formula, case, method, remark, "calculated HOMO–LUMO gap of the thin slab before the step, including surface states [eV]", "calculated HOMO–LUMO gap of the thin slab after the step (including surface states, any gaseous product removed) [eV]"
F-terminated Si(100)-(2×1) (one F per dimer atom), "etch step (*Si)2CF2 → the surface without it + CF2(g) (CF2 leaving; once the site has reacted with 1 F2; C in place of the reacting Si atom), simulation cell of 1.18 nm²", r2SCAN+rVV10, "its k-points omit Γ, so the gap may be too wide", 1.45, 0.92